Computed values

non-polar orthorhombic (Pbcn) HfO2, clamped to the polar phase's (011) plane at +2% biaxial strain, in its own lowest orientation by r2SCAN meta-GGA (remark: not checked against measurements) -> min(a_pc, b_pc, c_pc) 4.830 angstrom, intermediate pseudocubic lattice parameter 5.352 angstrom, longest pseudocubic axis 5.639 angstrom
antipolar orthorhombic (Pbca) Hf0.5Zr0.5O2 with Sc on 18.8% of the cation sites and compensating vacancies on 4.69% of the O sites, stress-free, one quasi-random Hf13Zr13Sc6O61 cell by r²SCAN+rVV10 (remark: not checked against measurements) -> min(a_pc, b_pc, c_pc) 5.047 angstrom, intermediate pseudocubic lattice parameter 5.084 angstrom, longest pseudocubic axis 5.161 angstrom
antipolar orthorhombic Pbca ZrO2 with cation fractions of 6.25% scandium and 6.25% tantalum, stress-free, Zr28Sc2Ta2O64 SQS supercell, one configuration by DFT (PBEsol) (remark: not checked against measurements) -> min(a_pc, b_pc, c_pc) 5.006 angstrom, intermediate pseudocubic lattice parameter 5.059 angstrom, longest pseudocubic axis 5.234 angstrom
t-Hf0.5Zr0.5O2 (space group P42/nmc) co-doped with 6.25% Al and 6.25% Ga on cation sites plus 3.12% compensating V_O per O site, stress-free, Hf14Zr14Al2Ga2O62 SQS supercell, one configuration by r2SCAN meta-GGA (remark: not checked against measurements; the tetragonal cell is distorted, and is tetragonal only on average) -> min(a_pc, b_pc, c_pc) 5.044 angstrom, intermediate pseudocubic lattice parameter 5.091 angstrom, longest pseudocubic axis 5.232 angstrom